Simulation summary

- ZrC (P63mc), -1% biaxial strain in the (0001) plane: DFT-PBEsol a-axis length 3.614 Å, c-axis lattice parameter 44.92 Å, calculated density 5.399 g/cc, average distance from each atom to its closest neighbor 2.170 Å, shortest bond length from C to its first coordination sphere 2.150 Å, longest C–X distance (X = first-shell neighbor) 2.206 Å [measured: unstrained ZrC (fcc, Fm-3m): density = 6.7 g/cm³]
- ZrTiN2O (Cc), -3% biaxial strain in the (001) plane, other dimensions held: DFT (LDA) hole effective mass (harmonic mean over directions) 1.550 m_e